DFT results

* gas-phase ligand exchange Ti(N(CH3)2)2Cl2 + Al(CH3)3 → Ti(N(CH3)2)(CH3)Cl2 + Al(N(CH3)2)(CH3)2: ωB97X-D3(BJ) length of the newly formed Ti–C bond in the first product 2.05 angstrom, BO_Mayer(Ti–C) of the new bond in product 1 1.16, q_Hirshfeld(Ti) in product 1 0.47 e, length of the newly formed Al–N bond in the second product 1.78 angstrom, Al–N Mayer bond order in the second product (new bond) 1.14, partial atomic charge of aluminum in the second product (Hirshfeld method) 0.57 e
* antipolar orthorhombic (Pbca) HfO2 with Y on 6.25% of the cation sites and compensating vacancies on 1.56% of the O sites, clamped to the polar phase's (001) plane at -1% biaxial strain, in its own lowest orientation, one quasi-random Hf30Y2O63 cell: r²SCAN+rVV10 effective coordination number of Y 6.9, mean Y bond length 2.275 angstrom, effective coordination number of Hf 6.7, mean Hf bond length 2.120 angstrom, effective coordination number of O 3.4, mean O bond length 2.125 angstrom
* the reaction cyclo[C(O)CCCHCHCH]* → CCCHCHCHCO* on Ir(100): r²SCAN+rVV10//rev-vdW-DF2 (remark: the same calculation in rev-vdW-DF2 missed its lab check) activation energy from the adsorbed reactant 0.78 eV
* Ti2N in P42/mnm, anti-rutile-type structure, in shear on (010) along [001], other stresses relaxed: DFT (PBEsol) (remark: the same calculation in r2SCAN missed its lab check) ideal shear strength (first maximum of the true stress) 21.1 GPa
* Pb2ZrTiO6 in R3m, Cd_{Pb}, 3a site, CN = 9 (O), d_avg = 2.77 Å: HSE06 hybrid DFT (remark: this charge state isn't settled) shortest Cd–O separation, defect charge 0 2.30 angstrom, magnitude of the Cd displacement from its lattice site for defect charge 0 0.37 angstrom, shortest Cd–O separation, defect charge -1 2.47 angstrom, magnitude of the Cd displacement from its lattice site for defect charge -1 0.08 angstrom, shortest Cd–O separation, defect charge -2 2.86 angstrom, magnitude of the Cd displacement from its lattice site for defect charge -2 0.28 angstrom
* α-Al2O3, Mg_{Al}, N↑ − N↓ equivalent to 2 μB at q = +1 and 1 μB at q = 0: DD-r²SCAN generalized coordinate change ΔQ, charge states +1/0 1.98 amu^½ Å, max. atomic displacement, +1/0 0.23 angstrom
* CO on the fully Ge–Cl terminated Ge(111) surface, molecularly adsorbed at 0.80 per nm²: ωB97M-V//r²SCAN+rVV10 (remark: not checked against measurements) binding energy to the surface (negative if bound) -0.09 eV
* N(CH3)2 on Co/Si-terminated CoSi2(110): r²SCAN+rVV10//rev-vdW-DF2 (remark: the same calculation in rev-vdW-DF2 missed its lab check) formation energy E_f with respect to gaseous CH4, NH3 and H2 0.74 eV